Simulation summary

BaLaBS₄ (space group C2/m); PBEsol; lowest zone-centre optic mode frequency (negative when imaginary) 66.28 1/cm; average electronic part of the relative permittivity 5.966; mean long-wavelength refractive index 2.443